First-principles data

According to DD-RSH-CAM, interstitial Ar in ZrO2 in P42/nmc (remark: a lower state may be missing; the carriers may be the host's own; this method missed its lab check) has a (4+/2+) CTL above the VBM of 2.24 eV, a (4+/2+) CTL below the CBM of 4.43 eV, a (2+/0) CTL above the VBM of 2.93 eV, a (2+/0) CTL below the CBM of 3.73 eV, a (0/-) CTL above the VBM of 6.03 eV and a (0/-) CTL below the CBM of 0.64 eV.

According to r2SCAN, N on Si's site next to Zn on Si's site in diamond cubic Si in Fd-3m (in its lowest form at each charge) has a (0/-) CTL above the VBM of 0.08 eV, a linear pressure coefficient of ε(0/-1) − E_VBM of 13 meV/GPa and a d[E_C − ε(0/-1)]/dP of -31 meV/GPa.

According to HSE06, the point defect As_Si in β-Si3N4 in P63/m (spin magnetic moments of 1 and 0 μB in charge states -4 and -5, respectively) (remark: it has rearranged away from the named sites; one charge is never the lowest (negative U); an unsure charge correction) has a (4-/5-) CTL above the VBM of 5.37 eV and a (4-/5-) CTL below the CBM of 0.39 eV.

At the DD-RSH-CAM level, the point defect K_C in 4H-SiC in P63mc (Wyckoff 2b site, 4-fold coordinated by Si, mean neighbour distance 1.88 Å) (remark: a lower state may be missing) shows a (2+/+) CTL above the VBM of 1.61 eV and a (2+/+) CTL below the CBM of 1.73 eV.